DFT results

(110) W2VSi6 surface (I4/mmm), 9.0 Å film
functional: HSE06
calculated band gap: 0.00 eV

Ca2PdAl3 (P63/mmc), (10-10) surface, 4.8 Å film
functional: HSE06
calculated band gap: 0.00 eV

Ni3Pt2Fe2 (I4/mmm)
functional: r²SCAN
calculated band gap: 0.00 eV

(110) La5CS4 surface (I4/m), 6.4 Å film
functional: HSE06
calculated band gap: 0.00 eV